Calculated properties

## bare Ru(0001), surface Ru atom (bonded to 9 Ru, and to 2 C of the adsorbate; 0.1 Å above the adsorbate-free surface's top heavy atom; one of 2 alike) beside intact adsorbed 3-hexyne, coverage 0.99 per nm²
RPBE ΔSCF on r²SCAN+rVV10 geometries results
remark: its lab check passed, but had no case like this
EB(Ru 3d5/2) (EF = 0, calibrated to one experimental line): 279.84 eV
Ru 3d5/2 chemical shift referenced to the substrate's own Ru 3d5/2 line: -0.16 eV